{"compound": "AlN", "system": "Mn replacing Al, charge -1, spin 5/2, about C3v symmetry, nucleus: Al with 4 N at 1.85 to 1.90 Å, 3.09 Å from the atom with the most spin, mean of 3 alike", "method": "r2SCAN on HSE06 geometries", "quadrupole coupling eQVzz/h of ²⁷Al [MHz]": -2.53, "net spin on the atom (in its Voronoi cell) [electrons]": 0.007}